Formula & Case & Theory & Remark & Result \\
\hline
the reaction Al(C2H5)F2* → AlF2* + C2H5* on Al/Co-terminated CoAl(110) & - & RPBE//rev-vdW-DF2 & an earlier saddle may be higher; no saddle was found on the path & energy barrier of the proposed pathway from the adsorbed reactant 0.48 eV; highest energy on the proposed pathway, relative to the vapour-phase reactant -0.45 eV \\
elementary step RuO$_{4}$* → RuO$_{3}$* + O* on H-covered Ru(0001) with 7.9 preadsorbed H atoms per nm² & surface cell area 1.02 nm² & RPBE//rev-vdW-DF2 & an adsorbed state may be short-lived; it may split as it lands; no saddle, as the path falls straight to the products; the top lies below the separated reactants or products & energy barrier of the proposed pathway from the adsorbed reactant -0.23 eV \\
reaction Ru(CH3NC(CH3)NCH2)(Me-amd)* → Ru(Me-amd)* + CH3NC(CH3)NCH2* on Ru/Si-terminated CsCl-type RuSi(110) & Me-amd: N,N'-dimethylacetamidinate & RPBE//rev-vdW-DF2 & no saddle, and the path may rise further & energy barrier of the proposed pathway from the adsorbed reactant 0.88 eV \\
the reaction SiBr3* → SiBr2* + Br* on Si-terminated NbSi2(10-12) & - & rev-vdW-DF2 & this method missed its lab check; no saddle was found on the path & energy barrier of the proposed pathway from the adsorbed reactant 0.09 eV \\